Q: What does OFR2 give for IrNi3CuAl5 (P4mm)?
A: The DOS within ~0.4 eV of E_F is 0.335 states/eV per atom.

Task: estimate the optB88-vdW result for Ge substituting for Sn in Pd6SnBi2 (Cm) (1 in 4).
Answer: DOS within ~0.4 eV of E_F 0.395 states/eV per atom

Q: What does r2SCAN give for substitutional Zn on the Cu site (Zn_Cu) (next to 6 Cu, 3 Mg and 3 Sr) in trigonal SrMg₃Cu₈ (P3m1) (1 of 24 replaced)?
A: The DOS within ~0.4 eV of E_F is 0.360 states/eV per atom.

Q: What does HSE12s give for substitutional Fe on the Pd site (Fe_Pd) in hexagonal TiPdGe (P6̄2m) (1 of 9 replaced)?
A: The DOS within ~0.4 eV of E_F is 0.340 states/eV per atom, the spin polarization near the Fermi level is -7.79 %, the net magnetic moment of the simulation cell (spin only) is 3.065 μB and the max. atomic spin moment m_s is 3.320 μB.